Calculated properties

When the reaction Mo(NH3)F5* → MoF5* + NH3* on Mo/N-terminated β-Mo2N(001) is calculated with rev-vdW-DF2, the d(Mo–N) at the transition state for the bond being cleaved is 2.68 angstrom, the absolute value of the transition-state imaginary frequency, frozen slab is 106 cm^-1 and the net QTAIM charge on the adsorbate in the transition state is -1.41 e.
When the reaction Mo(N(CH3)2)3* → Mo(N(CH3)2)2* + N(CH3)2* on Mo(111) is calculated with rev-vdW-DF2, the d(Mo–N) at the transition state for the bond being cleaved is 2.74 angstrom, the absolute value of the transition-state imaginary frequency, frozen slab is 96 cm^-1, the net QTAIM charge on the adsorbate in the transition state is -0.82 e and the zero-point energy correction to the forward activation energy is -0.03 eV.